First-principles data

Within r2SCAN meta-GGA, Sc4GeO8 [C2/m, monoclinic] is found to have a low-frequency dielectric constant of 14.9.

BeTe (beryllium telluride) [P42/mnm, tetragonal] (uniaxial strain ∥ [110]: +1%) was studied in GGA-PBEsol, where its low-frequency dielectric constant equals 8.2.